First-principles data

1. Cs2NiP [P-6m2]: r2SCAN+rVV10 highest plasma frequency ω_p in any direction 4.97 eV, plasma frequency anisotropy ω_p,max/ω_p,mid 8.3
2. La6Ge2I5Br2 [C2/m]: r2SCAN+rVV10 highest plasma frequency ω_p in any direction 2.80 eV, plasma frequency anisotropy ω_p,max/ω_p,mid 2.9
3. RaMo3Se3 [P63/m]: r2SCAN+rVV10 highest plasma frequency ω_p in any direction 4.30 eV, plasma frequency anisotropy ω_p,max/ω_p,mid 6.7
4. CaNPd [P4/mmm]: r2SCAN+rVV10 highest plasma frequency ω_p in any direction 7.93 eV, plasma frequency anisotropy ω_p,max/ω_p,mid 4.1
5. Ca2InPd2 [C2/c]: r2SCAN+rVV10 highest plasma frequency ω_p in any direction 3.54 eV, plasma frequency anisotropy ω_p,max/ω_p,mid 1.4
6. CI4Y3 [C2/m]: r2SCAN+rVV10 highest plasma frequency ω_p in any direction 2.74 eV, plasma frequency anisotropy ω_p,max/ω_p,mid 4.2
7. KNa2NiSn3 [Cmcm]: r2SCAN+rVV10 highest plasma frequency ω_p in any direction 3.93 eV, plasma frequency anisotropy ω_p,max/ω_p,mid 5.9
8. B4Ir3Zr [P6_3/m]: r2SCAN+rVV10 highest plasma frequency ω_p in any direction 4.04 eV, plasma frequency anisotropy ω_p,max/ω_p,mid 1.6